Simulation summary

La5Ir19P12 (P-62m) was studied in r²SCAN, where its 11 component of the elastic stiffness tensor in Voigt notation equals 343 GPa, its 12 component of the elastic stiffness tensor in Voigt notation equals 177 GPa, its 13 component of the elastic stiffness tensor in Voigt notation equals 157 GPa, its 33 component of the elastic stiffness tensor in Voigt notation equals 297 GPa and its 44 component of the elastic stiffness tensor in Voigt notation equals 72.0 GPa.

Within r2SCAN+U, triclinic Fe$_{2}$Pb$_{3}$F$_{12}$ (P$\bar{1}$) is found to have a 44 component of the elastic stiffness tensor in Voigt notation of 21.6 GPa, a 55 component of the elastic stiffness tensor in Voigt notation of 29.1 GPa, a 66 component of the elastic stiffness tensor in Voigt notation of 22.7 GPa, a 14 component of the elastic stiffness tensor in Voigt notation of 0.9 GPa, a 15 component of the elastic stiffness tensor in Voigt notation of -5.5 GPa and a 16 component of the elastic stiffness tensor in Voigt notation of 7.3 GPa.

Within r²SCAN, orthorhombic Al$_{4}$Rh$_{2}$LaCa (Amm2) is found to have a 11 component of the elastic stiffness tensor in Voigt notation of 133 GPa, a 12 component of the elastic stiffness tensor in Voigt notation of 78.3 GPa, a 13 component of the elastic stiffness tensor in Voigt notation of 41.4 GPa, a 22 component of the elastic stiffness tensor in Voigt notation of 162 GPa, a 23 component of the elastic stiffness tensor in Voigt notation of 43.7 GPa and a 33 component of the elastic stiffness tensor in Voigt notation of 82.0 GPa.

monoclinic Zr$_{4}$C$_{2}$O (C2/m) was studied in r²SCAN, where its 46 component of the elastic stiffness tensor in Voigt notation equals -24.9 GPa.

cubic Fe$_{3}$Mg$_{4}$Ca$_{4}$H$_{22}$ (P$\bar{4}$3m) was studied in r²SCAN, where its 11 component of the elastic stiffness tensor in Voigt notation equals 126 GPa, its 12 component of the elastic stiffness tensor in Voigt notation equals 35.6 GPa and its 44 component of the elastic stiffness tensor in Voigt notation equals 49.6 GPa.

monoclinic MnYO$_{3}$ (P2$_{1}$/m) was studied in r2SCAN+U, where its 46 component of the elastic stiffness tensor in Voigt notation equals 18.1 GPa.

Within r2SCAN+U, monoclinic VSe$_{2}$O$_{6}$ (P2$_{1}$/c) is found to have a 11 component of the elastic stiffness tensor in Voigt notation of 123 GPa, a 12 component of the elastic stiffness tensor in Voigt notation of 23.5 GPa, a 13 component of the elastic stiffness tensor in Voigt notation of 16.0 GPa, a 22 component of the elastic stiffness tensor in Voigt notation of 29.1 GPa, a 23 component of the elastic stiffness tensor in Voigt notation of 24.5 GPa and a 33 component of the elastic stiffness tensor in Voigt notation of 46.7 GPa.

Within r²SCAN, GdRuO4 (C2/c) is found to have a 44 component of the elastic stiffness tensor in Voigt notation of 78.0 GPa, a 55 component of the elastic stiffness tensor in Voigt notation of 71.8 GPa, a 66 component of the elastic stiffness tensor in Voigt notation of 67.2 GPa, a 15 component of the elastic stiffness tensor in Voigt notation of -3.0 GPa, a 25 component of the elastic stiffness tensor in Voigt notation of 0.7 GPa and a 35 component of the elastic stiffness tensor in Voigt notation of -6.7 GPa.

trigonal Hf$_{2}$BiBa$_{3}$O$_{9}$ (P$\bar{3}$m1) was studied in r²SCAN, where its 11 component of the elastic stiffness tensor in Voigt notation equals 263 GPa, its 12 component of the elastic stiffness tensor in Voigt notation equals 87.4 GPa, its 13 component of the elastic stiffness tensor in Voigt notation equals 96.8 GPa, its 33 component of the elastic stiffness tensor in Voigt notation equals 251 GPa, its 44 component of the elastic stiffness tensor in Voigt notation equals 97.4 GPa and its 14 component of the elastic stiffness tensor in Voigt notation equals -14.9 GPa.

Within r²SCAN, V6RuRh (Cmmm) is found to have a 11 component of the elastic stiffness tensor in Voigt notation of 415 GPa, a 12 component of the elastic stiffness tensor in Voigt notation of 147 GPa, a 13 component of the elastic stiffness tensor in Voigt notation of 147 GPa, a 22 component of the elastic stiffness tensor in Voigt notation of 346 GPa, a 23 component of the elastic stiffness tensor in Voigt notation of 210 GPa and a 33 component of the elastic stiffness tensor in Voigt notation of 349 GPa.

Within r²SCAN, monoclinic Ga$_{3}$Mg$_{9}$La (C2/m) is found to have a 46 component of the elastic stiffness tensor in Voigt notation of -1.1 GPa.

Within r²SCAN, tetragonal Pd$_{2}$CoTi$_{3}$ (P4/mmm) is found to have a 11 component of the elastic stiffness tensor in Voigt notation of 192 GPa, a 12 component of the elastic stiffness tensor in Voigt notation of 114 GPa, a 13 component of the elastic stiffness tensor in Voigt notation of 145 GPa, a 33 component of the elastic stiffness tensor in Voigt notation of 221 GPa, a 44 component of the elastic stiffness tensor in Voigt notation of 67.8 GPa and a 66 component of the elastic stiffness tensor in Voigt notation of 55.5 GPa.

triclinic Y$_{2}$Se$_{3}$O$_{9}$ (P$\bar{1}$) was studied in r²SCAN, where its 24 component of the elastic stiffness tensor in Voigt notation equals -14.1 GPa, its 25 component of the elastic stiffness tensor in Voigt notation equals -7.1 GPa, its 26 component of the elastic stiffness tensor in Voigt notation equals -0.3 GPa, its 34 component of the elastic stiffness tensor in Voigt notation equals 3.5 GPa, its 35 component of the elastic stiffness tensor in Voigt notation equals -11.9 GPa and its 36 component of the elastic stiffness tensor in Voigt notation equals -6.8 GPa.

rhombohedral CuNi$_{16}$La$_{2}$ (R3m) was studied in r²SCAN, where its 11 component of the elastic stiffness tensor in Voigt notation equals 257 GPa, its 12 component of the elastic stiffness tensor in Voigt notation equals 110 GPa, its 13 component of the elastic stiffness tensor in Voigt notation equals 95.4 GPa, its 33 component of the elastic stiffness tensor in Voigt notation equals 281 GPa, its 44 component of the elastic stiffness tensor in Voigt notation equals 64.3 GPa and its 14 component of the elastic stiffness tensor in Voigt notation equals -3.6 GPa.

Within r2SCAN+U, LuCoO3 perovskite (Pnma) is found to have a 11 component of the elastic stiffness tensor in Voigt notation of 378 GPa, a 12 component of the elastic stiffness tensor in Voigt notation of 152 GPa, a 13 component of the elastic stiffness tensor in Voigt notation of 188 GPa, a 22 component of the elastic stiffness tensor in Voigt notation of 406 GPa, a 23 component of the elastic stiffness tensor in Voigt notation of 132 GPa and a 33 component of the elastic stiffness tensor in Voigt notation of 344 GPa.

Within r²SCAN, orthorhombic Ru$_{4}$Si$_{3}$ (Pnma) is found to have a 44 component of the elastic stiffness tensor in Voigt notation of 134 GPa, a 55 component of the elastic stiffness tensor in Voigt notation of 133 GPa and a 66 component of the elastic stiffness tensor in Voigt notation of 159 GPa.

Within r²SCAN, tetragonal Zn$_{6}$AuPd (P4/mmm) is found to have a 11 component of the elastic stiffness tensor in Voigt notation of 150 GPa, a 12 component of the elastic stiffness tensor in Voigt notation of 117 GPa, a 13 component of the elastic stiffness tensor in Voigt notation of 109 GPa, a 33 component of the elastic stiffness tensor in Voigt notation of 153 GPa, a 44 component of the elastic stiffness tensor in Voigt notation of 57.1 GPa and a 66 component of the elastic stiffness tensor in Voigt notation of 62.4 GPa.

Within r²SCAN, monoclinic BaNbO$_{6}$As (P2$_{1}$/c) is found to have a 11 component of the elastic stiffness tensor in Voigt notation of 63.0 GPa, a 12 component of the elastic stiffness tensor in Voigt notation of 54.0 GPa, a 13 component of the elastic stiffness tensor in Voigt notation of 47.7 GPa, a 22 component of the elastic stiffness tensor in Voigt notation of 160 GPa, a 23 component of the elastic stiffness tensor in Voigt notation of 50.8 GPa and a 33 component of the elastic stiffness tensor in Voigt notation of 110 GPa.

Within r²SCAN, orthorhombic Al$_{3}$Cu$_{2}$CoZrHf$_{2}$ (Amm2) is found to have a 44 component of the elastic stiffness tensor in Voigt notation of 66.0 GPa, a 55 component of the elastic stiffness tensor in Voigt notation of 114 GPa and a 66 component of the elastic stiffness tensor in Voigt notation of 111 GPa.

Pd5Zn (Cmmm) was studied in r²SCAN, where its 11 component of the elastic stiffness tensor in Voigt notation equals 202 GPa, its 12 component of the elastic stiffness tensor in Voigt notation equals 164 GPa, its 13 component of the elastic stiffness tensor in Voigt notation equals 163 GPa, its 22 component of the elastic stiffness tensor in Voigt notation equals 214 GPa, its 23 component of the elastic stiffness tensor in Voigt notation equals 154 GPa and its 33 component of the elastic stiffness tensor in Voigt notation equals 213 GPa.

rhombohedral Fe$_{9}$ZrY$_{2}$ (R$\bar{3}$m) was studied in r²SCAN, where its 11 component of the elastic stiffness tensor in Voigt notation equals 183 GPa, its 12 component of the elastic stiffness tensor in Voigt notation equals 73.7 GPa, its 13 component of the elastic stiffness tensor in Voigt notation equals 78.7 GPa, its 33 component of the elastic stiffness tensor in Voigt notation equals 224 GPa, its 44 component of the elastic stiffness tensor in Voigt notation equals 51.1 GPa and its 14 component of the elastic stiffness tensor in Voigt notation equals 3.9 GPa.

Within r2SCAN+U, hexagonal Mo$_{3}$Ca$_{2}$O$_{8}$ (P6$_{3}$mc) is found to have a 11 component of the elastic stiffness tensor in Voigt notation of 223 GPa, a 12 component of the elastic stiffness tensor in Voigt notation of 132 GPa, a 13 component of the elastic stiffness tensor in Voigt notation of 87.6 GPa, a 33 component of the elastic stiffness tensor in Voigt notation of 123 GPa and a 44 component of the elastic stiffness tensor in Voigt notation of 29.4 GPa.

Within r²SCAN, monoclinic Ti$_{5}$S$_{2}$ (C2/c) is found to have a 11 component of the elastic stiffness tensor in Voigt notation of 240 GPa, a 12 component of the elastic stiffness tensor in Voigt notation of 95.6 GPa, a 13 component of the elastic stiffness tensor in Voigt notation of 102 GPa, a 22 component of the elastic stiffness tensor in Voigt notation of 185 GPa, a 23 component of the elastic stiffness tensor in Voigt notation of 123 GPa and a 33 component of the elastic stiffness tensor in Voigt notation of 241 GPa.

orthorhombic ZnCu$_{5}$Pd$_{6}$ (Cmmm) was studied in r²SCAN, where its 11 component of the elastic stiffness tensor in Voigt notation equals 283 GPa, its 12 component of the elastic stiffness tensor in Voigt notation equals 76.5 GPa, its 13 component of the elastic stiffness tensor in Voigt notation equals 157 GPa, its 22 component of the elastic stiffness tensor in Voigt notation equals 282 GPa, its 23 component of the elastic stiffness tensor in Voigt notation equals 157 GPa and its 33 component of the elastic stiffness tensor in Voigt notation equals 202 GPa.